We ran DFT (LDA) on Bi substituting for Te in Hg5S4Te in I-4m2 (1 in 5) (remark: doubtful: the moment doesn't fit the electron count, so bands are partly filled on this k-mesh) and found that its M_tot per cell is 0.695 μ_B and its largest local magnetic moment (spin contribution) is 0.207 μ_B.